Simulation summary

crystal	theory	length of the breaking Ru-P bond in the transition state [Å]	TS imaginary mode frequency with a frozen slab (absolute value) [cm-1]	q_ads(TS), net Bader charge [e]	zero-point energy correction to the forward activation energy [eV]
elementary step Ru(PF3)* → Ru* + PF3* on the Al/Ru-terminated RuAl(110) slab	rev-vdW-DF2	3.11	9	-0.71	-0.01